DFT results

Within r2SCAN meta-GGA, Ti6PtIn (#200) (remark: the magnetic order is undecided) is found to have a magnetic moment of 0.00 μB/atom.

LaNiGe3 (#107) was studied in r2SCAN meta-GGA, where its formation energy equals -0.64 eV/atom.